[RPBE] Si-centred dangling bond with mixed Si₂O back-bonding near SiO₂ on Si-strained Si₀.₇₅Ge₀.₂₅(001), 0.7 Å into the Si0.75Ge0.25 from interface 2, total charge 0, reaction: Si• + HF → Si-F + H (remark: one path at one site in one model; not checked against measurements): reaction energy from isolated reactants to isolated products = 0.64 eV